According to r2SCAN+rVV10, HgInCl4 in #2 has a magnetic moment of 0.00 μB per atom.

According to r²SCAN, Li2Ge2NbB3O12 in #82 has a magnetic moment of 0.00 μB per atom.

At the r2SCAN+D4 level, Si4OCl4 in #6 shows a magnetic moment of 0.00 μB per atom.

According to r²SCAN, ZrMoGe in Pnma has a magnetic moment of 0.00 μB per atom.

At the r²SCAN level, CuHgSe2 in P-4m2 shows a magnetic moment of 0.00 μB per atom.

According to r2SCAN+rVV10, KYO2 in #194 has a magnetic moment of 0.00 μB per atom.

At the r²SCAN level, NaLiAu in #74 shows a magnetic moment of 0.00 μB per atom.

According to GGA-PBEsol, TiP-type ZrAs in P63/mmc has a magnetic moment of 0.00 μB per atom.

According to r²SCAN, Pt2NiGe in #140 has a magnetic moment of 0.00 μB per atom.

According to r²SCAN, Rb2LiAlF6 in #225 has a magnetic moment of 0.00 μB per atom.

At the r²SCAN level, Pt3Hg2Pb in #191 shows a magnetic moment of 0.00 μB per atom.

According to r²SCAN, CsLuSn2O6 in #193 has a magnetic moment of 0.00 μB per atom.

At the r²SCAN level, Li2NbN2 in #194 (remark: the magnetic order is undecided) shows a magnetic moment of 0.00 μB per atom.

At the GGA-PBEsol level, PbCdS2 in R-3m shows a magnetic moment of 0.00 μB per atom.

According to r²SCAN, NaCu2Se2 in #84 has a magnetic moment of 0.00 μB per atom.

According to r²SCAN, Rb7CaLu6F27 in R3 has a magnetic moment of 0.00 μB per atom.